- CaIrO3-type MgGeO₃, (100) in-plane biaxial strain of +2%: MN15-L strong-absorption edge at α = 10 × 10⁴ cm⁻¹ 5.396 eV, spectral reflectance at 589 nm 9.383 %, index of refraction at 589 nm 1.883, optical extinction coefficient at a wavelength of 589 nm 0.000, index of refraction at 193 nm 2.108, optical extinction coefficient at a wavelength of 193 nm 0.219; vs experiment: unstrained MgGeO3 (phase not stated): refractive index = 1.741 (at 589 nm, least principal value)
- ordered Mg₀.₈Zn₀.₂Se (space group R3̄m): r2SCAN strong-absorption edge at α = 10 × 10⁴ cm⁻¹ 3.377 eV, spectral reflectance at 589 nm 22.14 %, index of refraction at 589 nm 2.777, optical extinction coefficient at a wavelength of 589 nm 0.002, index of refraction at 193 nm 2.071, optical extinction coefficient at a wavelength of 193 nm 2.086
- LaTeO (space group Cmce): TASK (remark: doubtful: so small a gap may close between the k-points) strong-absorption edge at α = 10 × 10⁴ cm⁻¹ 1.370 eV, spectral reflectance at 589 nm 30.79 %, index of refraction at 589 nm 2.756, optical extinction coefficient at a wavelength of 589 nm 1.350, index of refraction at 193 nm 2.197, optical extinction coefficient at a wavelength of 193 nm 1.184
- skippenite (Bi2Se2Te) (space group R-3m), +2.4% uniaxial strain along [0001]: r²SCAN+D3(BJ) strong-absorption edge at α = 10 × 10⁴ cm⁻¹ 1.534 eV, spectral reflectance at 589 nm 56.91 %, index of refraction at 589 nm 5.959, optical extinction coefficient at a wavelength of 589 nm 2.624, index of refraction at 193 nm 1.022, optical extinction coefficient at a wavelength of 193 nm 1.521
- HP-clinoenstatite MgSiO₃, +2% biaxial strain in (100), no Poisson relaxation: PBEsol strong-absorption edge at α = 10 × 10⁴ cm⁻¹ 6.171 eV, spectral reflectance at 589 nm 7.461 %, index of refraction at 589 nm 1.752, optical extinction coefficient at a wavelength of 589 nm 0.000, index of refraction at 193 nm 2.032, optical extinction coefficient at a wavelength of 193 nm 0.178; vs experiment: unstrained MgSiO3 (enstatite (orthorhombic)): refractive index = 1.65 (at 589 nm, single value)
- SnTiO₃ (space group R3̄c): M08-SO strong-absorption edge at α = 10 × 10⁴ cm⁻¹ 6.003 eV, spectral reflectance at 589 nm 16.53 %, index of refraction at 589 nm 2.370, optical extinction coefficient at a wavelength of 589 nm 0.000, index of refraction at 193 nm 3.588, optical extinction coefficient at a wavelength of 193 nm 0.667
- ZnHF (space group Pmn2₁), with the lattice vectors of MgHF: r2SCAN strong-absorption edge at α = 10 × 10⁴ cm⁻¹ 3.603 eV, spectral reflectance at 589 nm 12.43 %, index of refraction at 589 nm 2.089, optical extinction coefficient at a wavelength of 589 nm 0.000, index of refraction at 193 nm 1.711, optical extinction coefficient at a wavelength of 193 nm 0.729
- BaPb₂Te₃ (space group P3̄m1), (0001) in-plane biaxial strain of -1%: PBEsol strong-absorption edge at α = 10 × 10⁴ cm⁻¹ 1.803 eV, spectral reflectance at 589 nm 52.42 %, index of refraction at 589 nm 5.850, optical extinction coefficient at a wavelength of 589 nm 1.503, index of refraction at 193 nm 1.327, optical extinction coefficient at a wavelength of 193 nm 1.345
- Al₃BNP₃ (space group Cm), +2% biaxial strain in (010), no Poisson relaxation: r2SCAN strong-absorption edge at α = 10 × 10⁴ cm⁻¹ 2.744 eV, spectral reflectance at 589 nm 28.13 %, index of refraction at 589 nm 3.252, optical extinction coefficient at a wavelength of 589 nm 0.141, index of refraction at 193 nm 2.108, optical extinction coefficient at a wavelength of 193 nm 2.651
- BeMnSe₂ (space group I4̄2d): HSE06 strong-absorption edge at α = 10 × 10⁴ cm⁻¹ 3.717 eV, spectral reflectance at 589 nm 18.47 %, index of refraction at 589 nm 2.507, optical extinction coefficient at a wavelength of 589 nm 0.000, index of refraction at 193 nm 2.427, optical extinction coefficient at a wavelength of 193 nm 1.234
- AgCd2InS4 (space group Cm): PBEsol strong-absorption edge at α = 10 × 10⁴ cm⁻¹ 2.648 eV, spectral reflectance at 589 nm 22.05 %, index of refraction at 589 nm 2.729, optical extinction coefficient at a wavelength of 589 nm 0.315, index of refraction at 193 nm 2.145, optical extinction coefficient at a wavelength of 193 nm 1.746
- MgMoN₂ (space group P6₃mc): PBEsol strong-absorption edge at α = 10 × 10⁴ cm⁻¹ 1.429 eV, spectral reflectance at 589 nm 38.26 %, index of refraction at 589 nm 4.057, optical extinction coefficient at a wavelength of 589 nm 0.844, index of refraction at 193 nm 2.002, optical extinction coefficient at a wavelength of 193 nm 2.370
- delafossite AgAlO2 (space group R-3m), +1.5% uniaxial strain along [11-20]: HSE06 strong-absorption edge at α = 10 × 10⁴ cm⁻¹ 4.226 eV, spectral reflectance at 589 nm 13.23 %, index of refraction at 589 nm 2.143, optical extinction coefficient at a wavelength of 589 nm 0.000, index of refraction at 193 nm 1.825, optical extinction coefficient at a wavelength of 193 nm 1.289
- Al₂SeSCl₂ (space group Pm), uniaxial [010] strain of +2.4%: r²SCAN+D3(BJ) strong-absorption edge at α = 10 × 10⁴ cm⁻¹ 4.910 eV, spectral reflectance at 589 nm 12.13 %, index of refraction at 589 nm 2.069, optical extinction coefficient at a wavelength of 589 nm 0.000, index of refraction at 193 nm 2.586, optical extinction coefficient at a wavelength of 193 nm 1.627
- AgSbF₄ (space group P4/mmm): RS-DDH strong-absorption edge at α = 10 × 10⁴ cm⁻¹ 6.870 eV, spectral reflectance at 589 nm 6.837 %, index of refraction at 589 nm 1.708, optical extinction coefficient at a wavelength of 589 nm 0.000, index of refraction at 193 nm 2.184, optical extinction coefficient at a wavelength of 193 nm 0.028
- RbKNaSb (space group P6₃mc): HSE06 strong-absorption edge at α = 10 × 10⁴ cm⁻¹ 2.013 eV, spectral reflectance at 589 nm 31.46 %, index of refraction at 589 nm 3.400, optical extinction coefficient at a wavelength of 589 nm 0.694, index of refraction at 193 nm 0.782, optical extinction coefficient at a wavelength of 193 nm 0.867
- ordered Ga₀.₄Al₀.₆P (space group Cm), uniaxial [100] strain of -0.75%: PBEsol strong-absorption edge at α = 10 × 10⁴ cm⁻¹ 2.983 eV, spectral reflectance at 589 nm 31.41 %, index of refraction at 589 nm 3.550, optical extinction coefficient at a wavelength of 589 nm 0.006, index of refraction at 193 nm 1.213, optical extinction coefficient at a wavelength of 193 nm 2.787
- HfZrSnS₃Se₃ (space group Cm), with the lattice vectors of HfZrTiS₃Se₃: HSE06+D3(BJ) strong-absorption edge at α = 10 × 10⁴ cm⁻¹ 2.049 eV, spectral reflectance at 589 nm 36.69 %, index of refraction at 589 nm 3.973, index of refraction at 193 nm 2.733, optical extinction coefficient at a wavelength of 193 nm 2.178
- 2H delafossite YCuO₂: PBEsol strong-absorption edge at α = 10 × 10⁴ cm⁻¹ 2.855 eV, spectral reflectance at 589 nm 18.82 %, index of refraction at 589 nm 2.532, optical extinction coefficient at a wavelength of 589 nm 0.000, index of refraction at 193 nm 1.822
- ScCuS₂O₈ (space group C2/m): r2SCAN strong-absorption edge at α = 10 × 10⁴ cm⁻¹ 5.461 eV, spectral reflectance at 589 nm 7.324 %, index of refraction at 589 nm 1.742, optical extinction coefficient at a wavelength of 589 nm 0.000, index of refraction at 193 nm 1.493, optical extinction coefficient at a wavelength of 193 nm 0.336
- MgZn₅S₆ (space group C222), uniaxially strained by -3% along [001], zero transverse strain: HSE06 strong-absorption edge at α = 10 × 10⁴ cm⁻¹ 4.932 eV, spectral reflectance at 589 nm 15.57 %, index of refraction at 589 nm 2.303, optical extinction coefficient at a wavelength of 589 nm 0.000, index of refraction at 193 nm 3.150, optical extinction coefficient at a wavelength of 193 nm 0.825
- BaAs₃ (space group P2₁/c): PBEsol strong-absorption edge at α = 10 × 10⁴ cm⁻¹ 1.299 eV, spectral reflectance at 589 nm 45.32 %, index of refraction at 589 nm 4.022, optical extinction coefficient at a wavelength of 589 nm 2.050, index of refraction at 193 nm 1.113, optical extinction coefficient at a wavelength of 193 nm 2.298
- Ca₄TeSF₄ (space group Cmmm), uniaxial [010] strain of -1.2%: B3PW91 strong-absorption edge at α = 10 × 10⁴ cm⁻¹ 4.442 eV, spectral reflectance at 589 nm 11.82 %, index of refraction at 589 nm 2.048, optical extinction coefficient at a wavelength of 589 nm 0.000, index of refraction at 193 nm 2.667, optical extinction coefficient at a wavelength of 193 nm 1.248
- ordered Ti₀.₅Zr₀.₅O₂ (space group C2/m), uniaxial [001] strain of -3%: HSE06 strong-absorption edge at α = 10 × 10⁴ cm⁻¹ 5.002 eV, spectral reflectance at 589 nm 12.94 %, index of refraction at 589 nm 2.124, optical extinction coefficient at a wavelength of 589 nm 0.000, index of refraction at 193 nm 2.138, optical extinction coefficient at a wavelength of 193 nm 1.234; vs experiment: Ti0.5Zr0.5O2 (Pbcn): refractive index = 2.2 (film, at 500 nm)
- beta-GaSe (space group P63/mmc), +1% uniaxial strain along [0001]: LDA strong-absorption edge at α = 10 × 10⁴ cm⁻¹ 2.662 eV, spectral reflectance at 589 nm 28.95 %, index of refraction at 589 nm 3.324, optical extinction coefficient at a wavelength of 589 nm 0.127, index of refraction at 193 nm 2.133, optical extinction coefficient at a wavelength of 193 nm 2.302; vs experiment: unstrained GaSe (phase not stated): refractive index = 3 (at 514 nm, coarsely rounded value)
- AgP₃O₈ (space group C2/m): r2SCAN strong-absorption edge at α = 10 × 10⁴ cm⁻¹ 6.720 eV, spectral reflectance at 589 nm 6.736 %, index of refraction at 589 nm 1.701, optical extinction coefficient at a wavelength of 589 nm 0.000, index of refraction at 193 nm 1.962, optical extinction coefficient at a wavelength of 193 nm 0.076
- ilmenite ZnSnO₃: B3LYP strong-absorption edge at α = 10 × 10⁴ cm⁻¹ 4.770 eV, spectral reflectance at 589 nm 10.20 %, index of refraction at 589 nm 1.939, optical extinction coefficient at a wavelength of 589 nm 0.000, index of refraction at 193 nm 2.172, optical extinction coefficient at a wavelength of 193 nm 0.386
- ordered Ga₀.₈Al₀.₂P (space group I4̄m2), under 3 GPa: r2SCAN strong-absorption edge at α = 10 × 10⁴ cm⁻¹ 3.288 eV, spectral reflectance at 589 nm 28.46 %, index of refraction at 589 nm 3.287, optical extinction coefficient at a wavelength of 589 nm 0.005, optical extinction coefficient at a wavelength of 193 nm 3.134
- wolframite-type NiMoO₄: HSE06 strong-absorption edge at α = 10 × 10⁴ cm⁻¹ 3.736 eV, spectral reflectance at 589 nm 19.90 %, index of refraction at 589 nm 2.611, optical extinction coefficient at a wavelength of 589 nm 0.000, index of refraction at 193 nm 2.092, optical extinction coefficient at a wavelength of 193 nm 1.471
- PdTeO₃ (space group P2₁/m), (001) in-plane biaxial strain of -1%: rev-vdW-DF2 strong-absorption edge at α = 10 × 10⁴ cm⁻¹ 1.658 eV, spectral reflectance at 589 nm 28.35 %, index of refraction at 589 nm 2.948, optical extinction coefficient at a wavelength of 589 nm 0.932, index of refraction at 193 nm 1.680, optical extinction coefficient at a wavelength of 193 nm 1.570
- CuSiAsS (space group R3m): LAK strong-absorption edge at α = 10 × 10⁴ cm⁻¹ 2.203 eV, spectral reflectance at 589 nm 29.13 %, index of refraction at 589 nm 3.275, optical extinction coefficient at a wavelength of 589 nm 0.456, index of refraction at 193 nm 2.088, optical extinction coefficient at a wavelength of 193 nm 2.019
- Rb2SnCl4I2 (space group I4/mmm): DD-r²SCANH strong-absorption edge at α = 10 × 10⁴ cm⁻¹ 4.756 eV, spectral reflectance at 589 nm 7.731 %, index of refraction at 589 nm 1.770, optical extinction coefficient at a wavelength of 589 nm 0.000, index of refraction at 193 nm 1.954, optical extinction coefficient at a wavelength of 193 nm 0.047